First-principles data

Task: estimate the DFT (r2SCAN) result for BaZrNbSe5 in P-1, No. 2.
Answer: D_calc 5.46 g cm⁻³, signed distance to the hull of all other phases (positive above) 62 meV/atom, atomisation energy per atom 4.88 eV/atom and total DOS at the Fermi energy 0.20 per eV per atom

Task: estimate the DFT (r2SCAN) result for ZrTi2Nb in Fm-3m.
Answer: D_calc 6.04 g cm⁻³, signed distance to the hull of all other phases (positive above) 82 meV/atom, atomisation energy per atom 5.29 eV/atom and total DOS at the Fermi energy 1.15 per eV per atom

Q: What does r2SCAN+U give for AlVO3 in C2/c, No. 15?
A: The D_calc is 4.04 g cm⁻³ and the signed distance to the hull of all other phases (positive above) is 22 meV/atom.

Q: What does r2SCAN+rVV10 give for PtCu2P2 in P21/c?
A: The D_calc is 8.76 g cm⁻³, the signed distance to the hull of all other phases (positive above) is 234 meV/atom, the atomisation energy per atom is 4.54 eV/atom and the total DOS at the Fermi energy is 0.06 per eV per atom.

Q: What does DFT (r2SCAN) give for Co4Ni4Zn in I4/mmm, No. 139?
A: The D_calc is 9.06 g cm⁻³, the signed distance to the hull of all other phases (positive above) is 76 meV/atom, the atomisation energy per atom is 4.33 eV/atom and the total DOS at the Fermi energy is 0.82 per eV per atom.

Task: estimate the r2SCAN+U result for Sc2TiO5 in C2/m.
Answer: D_calc 3.68 g cm⁻³

Task: estimate the DFT (r2SCAN) result for silver(I) fluoride in P63/mmc, No. 194.
Answer: D_calc 5.91 g cm⁻³ and atomisation energy per atom 2.94 eV/atom
When AgF (Fm-3m) is measured, the density is 7.076 g/cm³ (293 K). When AgF (NaCl type, Fm-3m) is measured, the cohesive energy is 135.5 kcal/mol.

Q: What does r2SCAN+U+rVV10 give for LaFeSnO5 in Pbam?
A: The D_calc is 6.24 g cm⁻³ and the signed distance to the hull of all other phases (positive above) is 55 meV/atom.

Task: estimate the r2SCAN+U result for TiTcO4 in I41md.
Answer: D_calc 5.38 g cm⁻³ and signed distance to the hull of all other phases (positive above) 8 meV/atom

Q: What does DFT (r2SCAN) give for Ba3V4Ag3 in Pmma, No. 51?
A: The D_calc is 5.81 g cm⁻³, the signed distance to the hull of all other phases (positive above) is 95 meV/atom, the atomisation energy per atom is 3.41 eV/atom and the total DOS at the Fermi energy is 0.98 per eV per atom.

Task: estimate the r2SCAN+rVV10 result for Sn2Nb2O5 in P21/c, No. 14.
Answer: D_calc 5.89 g cm⁻³, signed distance to the hull of all other phases (positive above) 90 meV/atom, atomisation energy per atom 6.05 eV/atom and total DOS at the Fermi energy 0.24 per eV per atom

Q: What does DFT (r2SCAN) give for Y3Sn in Pm-3m, No. 221?
A: The D_calc is 5.56 g cm⁻³, the signed distance to the hull of all other phases (positive above) is 113 meV/atom, the atomisation energy per atom is 4.37 eV/atom and the total DOS at the Fermi energy is 0.63 per eV per atom.